{"compound": "TlPbLaF₆", "space_group": "P3, No. 143", "method": "GGA-PBEsol", "theoretical density [g cm⁻³]": 7.67}
{"compound": "aluminum thiophosphate (AlPS₄)", "space_group": "Cmcm, No. 63", "method": "optB86b-vdW", "theoretical density [g cm⁻³]": 2.30}